1. Al$_{12}$Co (space group Im$\bar{3}$, #204), (001) surface, slab thickness = 11.1 Å: HSE vacuum work function 4.0 eV
2. TiPdTe4 (space group P-3m1): r2SCAN+rVV10 unit-cell parameter a 3.933 Å, length of lattice vector c 11.88 Å
3. orthorhombic platinum monosilicide (space group Pnma, #62), Bi$_{\mathrm{Pt}}$, 1 in every 16 substituted: r²SCAN mean density of states in a window of roughly ±0.4 eV centred on E$_F$ 0.303 states/eV per atom
4. CoO$_8$Cl$_2$ (space group R$\bar{3}$, #148), 2D form, 1L: r2SCAN+rVV10 electron affinity χ 5.8 eV
5. Co$_7$Ta$_6$ (space group R$\bar{3}$m, #166): GGA-PBEsol elastic constant C$_{33}$ 468.4 GPa, elastic constant C$_{44}$ 95.04 GPa, Poisson's ratio ν$_H$ in the Hill approximation 0.298, longitudinal acoustic velocity (polycrystalline average) 5.361 km/s, shear sound speed (polycrystalline) 2.877 km/s, Debye temperature from elastic constants 404.4 K
6. BiNb$_5$ (space group Cmmm, #65), (100) surface, slab thickness = 6.9 Å: rMS-RPBEl (remark: doubtful) mean density of states in a window of roughly ±0.2 eV centred on E$_F$ 0.914 states/eV per atom
7. SnRhLu (space group P31m, #157), Ag$_{\mathrm{Rh}}$ (next to 6 Lu and 3 Sn), 1 in every 9 substituted: r²SCAN (remark: doubtful) ΔE$_{sub}$ 1.0 eV
8. Pb4SSe3 (space group C2/m), (010) surface, 10.7 Å film: DFT-LDA calculated E$_{gap}$ 0.2 eV
9. A15 IrNb$_3$, Cu$_{\mathrm{Nb}}$, 1 in every 24 substituted: GGA-PBEsol mean density of states in a window of roughly ±0.4 eV centred on E$_F$ 0.758 states/eV per atom
10. Sn$_2$ZrSc$_3$N$_2$ (space group P3m1, #156), neutral V$_{\mathrm{Sn}}$ (next to 3 Sc, 6 Sn and 3 Zr), 32-atom supercell, referenced to the pure elements: r²SCAN defect formation energy 2.2 eV
11. HfSeTe (space group P1): r2SCAN+D3(BJ) unit-cell parameter a 3.865 Å, b-axis lattice constant 6.567 Å, length of lattice vector c 16.84 Å
12. Zr$_2$Y$_3$CaN$_6$ (space group C2/m, #12), neutral V$_{\mathrm{N}}$ (next to 2 Ca, 3 Y and 1 Zr), supercell size: 36 atoms: r²SCAN avg. 1NN radial relaxation around the defect (+ outward, − inward) 0.081 Å, maximum host-atom displacement Δr$_{max}$ 0.205 Å
13. Cs2MnF2Cl4 (space group I4/mmm), neutral H interstitial, 36-atom cell: r²SCAN calculated largest gap near E$_F$ 0.795 eV, calculated energy gap between occupied and unoccupied states 0.795 eV
14. WSi$_5$C$_6$ (space group Pmm2, #25), neutral V$_{\mathrm{C}}$ (site 2 of 4), 48-atom supercell, referenced to the pure elements: PET-MAD-S 1.6 (machine-learned potential) defect formation energy 4.4 eV
15. Pt$_3$IrGe$_4$ (space group Pm, #6), neutral V$_{\mathrm{Ge}}$ (next to 2 Ge, 1 Ir and 5 Pt), 32-atom supercell, referenced to the pure elements: r²SCAN defect formation energy 1.6 eV
16. Co$_7$P$_4$ (space group P$\bar{6}$m2, #187), neutral V$_{\mathrm{P}}$ (8-fold site), supercell size: 33 atoms: PBEsol+DMFT largest persistent d-electron local moment in the paramagnet 1.270 μ_B, maximum short-time (τ = 0) d-shell moment 1.731 μ_B